HSE06 predicts that the scandium sulfide Sc2S3 in C2/m has an ion-clamped dielectric constant of 6.42, a frequency of the softest optical mode at the Brillouin-zone center of 128 cm^-1 and a highest Γ-point phonon frequency including LO–TO splitting of 407 cm^-1.

r²SCAN predicts that the Pd-Hg-Tl compound Pd3HgTl2 in P6/mmm has a mass per unit volume of 12.04 g/cm^3, an energy above the lowest-energy combination of other phases of 1 meV/atom, a cohesive energy Ec of 3.06 eV/atom and an electronic density of states at the Fermi level N(EF) of 0.37 per eV per atom.

r²SCAN gives RhIr in P4/mmm a mass per unit volume of 17.57 g/cm^3, an energy above the lowest-energy combination of other phases of 14 meV/atom, a cohesive energy Ec of 6.30 eV/atom and an electronic density of states at the Fermi level N(EF) of 1.06 per eV per atom.

Boltzmann equation in PET-MAD, on a structure that the potential relaxed and DFT didn't gives the barium aluminum tantalum oxide Ba2AlTaO6 in Fm-3m (temperature: 300, grain: 20) a mean phonon thermal conductivity κph at 300 K from the Peierls-Boltzmann equation with a learned interatomic potential of 9.38 W m-1 K-1, a largest principal value of the lattice thermal conductivity tensor at 300 K (machine learning interatomic potential, phonon BTE) of 9.38 W m-1 K-1, a κL along the lowest-κ direction at 300 K (MLIP, BTE) of 9.38 W m-1 K-1, a ratio of κL along the most conductive direction to that along the least conductive at 300 K (Boltzmann transport, ML interatomic potential) of 1.00, an average isotopically pure lattice thermal conductivity at 300 K (BTE, machine-learning potential) of 9.43 W m-1 K-1 and a mode-averaged relative phonon linewidth ⟨Γ/ω⟩ (MLFF + BTE, 300 K) of 1.7 %.

r²SCAN gives Sb2Se2S in R-3m an E_form of -0.26 eV/atom.

r2SCAN+rVV10 gives Rb3BaSbTe in P-6m2 a cell volume per atom of 40.4 Å³/atom.

r2SCAN+rVV10 predicts that the zirconium nickel indium antimonide Zr2Ni2InSb in P-4m2 has a maximum eigenvalue of the hole effective-mass tensor of 0.33 m0, a hole density-of-states effective mass of 0.23 m0, an energy separation to the next band at the valence band maximum of 1.00 eV, a smallest separation ΔE_min to the next band for near-edge hole states of 0.90 eV, a contrast between electron and hole directions of 15.7 and an averaged effective mass of the heavier carrier type (electron or hole) of 0.80 m0.

r2SCAN+rVV10 gives AuThTe5 in Cmcm a mass per unit volume of 7.24 g/cm^3, an energy above the lowest-energy combination of other phases of 93 meV/atom, a cohesive energy Ec of 3.83 eV/atom and an electronic density of states at the Fermi level N(EF) of 0.29 per eV per atom.

r²SCAN gives the Mg-Ag-Cd-Al compound Mg3Ag12Cd3Al2 in R32 an E_form of -0.08 eV/atom.

r2SCAN+rVV10 gives SrSnP2S6 in P21 a cell volume per atom of 23.3 Å³/atom.

PBEsol predicts that AgSn3P4 in Pm-3m has an E_form of 0.04 eV/atom.

r2SCAN+rVV10 gives the K-Au compound K2Au3 in Immm a net spin moment of 0.00 μB/atom.

Boltzmann equation in PET-MAD, on a structure that the potential relaxed and DFT didn't gives Y2ZnON2 in R-3m (temperature: 300) a coherence (tunnelling) conductivity normalised to total κL at 300 K (BTE, MLIP force constants) of 3 %, a Γ_4ph/Γ_total of heat-carrying modes (300 K, BTE, ML potential) of 7 % and a phonon mean free path at 50% cumulative lattice thermal conductivity at 300 K (BTE, machine-learning potential) of 13.7 nm.

r²SCAN gives K2Al2Sb2O7 in P-3m1 an E_form of -2.34 eV/atom.

r2SCAN+D4 predicts that the mercury gallium chloride HgGaCl4 in P-1 has a calculated band gap of 3.20 eV.

r²SCAN gives the Li-Rh-Pb compound Li2RhPb in F-43m an imaginary part of the interband dielectric function averaged over 800–2500 nm of 21.4, an average C_abs/V of a small sphere in water (λ = 700–1350 nm) of 5.6 μm² per μm³ and an average C_abs/V of a small sphere in water (λ = 400–700 nm) of 35.0 μm² per μm³.